Computed values

## amorphous Si36F8O68 representing fluorosilicate glass (SiOF) with 7 at.% F, reaction Si-F + H2S → Si-SH + HF of one molecule with one Si-F bond, single representative bond, r = 1.58 Å, attacked Si: r(Si-F) = 1.58 Å, r(Si-O) = 1.61/1.61/1.61 Å, leaving F: bound to 1 Si
r²SCAN+rVV10 results
remark: not checked against measurements; the glass is a bond-switching model
energy of the unreacted molecule adjacent to the bond vs. the isolated molecule and guest-free glass: 0.73 eV

## a-GeSe2, reaction Ge-Se + HCl → Ge-Cl + H-Se of one molecule with one Ge-Se bond, attack on Ge bonded to 4 Se, cleaving one 2.4 Å bond to Se that bridges 2 Ge at 79°, site chosen for low product energy
r²SCAN+rVV10 results
remark: not checked against measurements; a learned potential made the glass
energy of the unreacted molecule adjacent to the bond vs. the isolated molecule and guest-free glass: -0.42 eV

## amorphous Hf2Si2O5N2, reaction Si-N + H2 → Si-H + H-N of one molecule with one Si-N bond, at one 1.68 Å bond picked for a low transition state, with the attacked Si bonded to 2 O and 2 N, and the leaving N to 2 Si and 1 Hf at angles of 121° and 128° to the bond
r²SCAN on r²SCAN+rVV10 geometries results
remark: not checked against measurements; a learned potential made the glass; the search is unsure in glasses with a metal
energy of the unreacted molecule adjacent to the bond vs. the isolated molecule and guest-free glass: 0.36 eV

## amorphous silicon oxycarbide with 9% C and no H (modelled as Si42C10O64), reaction Si-C + CH3OH → Si-OCH3 + H-C of one molecule with one Si-C bond, at one 1.92 Å bond picked as typical, with the attacked Si bonded to 2 O and 2 C, and the leaving C to 4 Si at angles of 100°, 110° and 113° to the bond
rev-vdW-DF2 on r²SCAN+rVV10 geometries results
remark: not checked against measurements; the glass is a bond-switching model
energy of the unreacted molecule adjacent to the bond vs. the isolated molecule and guest-free glass: -0.56 eV